crystal, space group, system, theory, remark, result, measured
hexagonal CdSe, -, "Ti at the Cd position, doped with 12.5% titanium", DD-RSH-CAM, doubtful, calculated largest gap near E_F 1.203 eV; calculated energy separation between the highest filled and lowest empty states 1.203 eV, undoped CdSe (P63mc): band gap = 1.74 eV (300 K)
V2S, P4/nmm, "sheet, 3 layers", r²SCAN+D3(BJ), -, density of states within about 0.2 eV of the Fermi energy 0.685 states/eV per atom, -